Calculated properties

Formula; System; Theory; Remark; Shortest lattice parameter [Å]; Middle lattice parameter [Å]; Largest unit cell length [Å]; V per formula unit [Å³]; max. displacement from ideal site [Å]
16-formula-unit anatase TiO2 cell containing 1 Sb_Ti and 1 N_O; lowest-energy configuration found, zero stress, space group Pm; r2SCAN+rVV10; not checked against measurements; 3.781; 3.791; 9.595; 34.39; 0.11
anatase TiO2 co-doped with 1 Dy substituting for Ti and 1 interstitial H per 16 formula units; lowest-energy configuration found, zero stress, space group Pm; r2SCAN+rVV10; not checked against measurements; 3.795; 3.799; 9.723; 35.04; 0.56